First-principles data

* Ni2 Pt1 Ru1 (space group P4/mmm), (110) face, 5.6 Å thick: WC WF 4.90 eV
* D024 ZrPd$_3$, (0001) face, 16.1 Å thick: DFT (PBEsol) WF 4.75 eV
* Mg2 Ni1 Si1 (space group P6$_3$/mmc), (11-20) face, 6.1 Å thick: HSE06 hybrid DFT WF 4.02 eV
* Au1 Pt5 V4 (space group P4/mmm), (110) face, 7.6 Å thick: vdW-DF3-opt2 WF 5.17 eV
* rubidium tetrachlorochromate(II) (space group I4/mmm), (100) face, 12.4 Å thick: r2SCAN+rVV10 WF 3.51 eV
* Ga6 Ir4 Y1 (space group I-42m), (001) face, 13.8 Å thick: DFT (PBEsol) WF 4.61 eV
* OsO2Cl2 (space group I4/mmm), sheet, 3 layers: rMS-RPBEl (remark: doubtful) WF 6.97 eV
* Cu4 La3 O2 P4 (space group I4/mmm), (101) face, 7.9 Å thick: r2SCAN+rVV10 WF 4.26 eV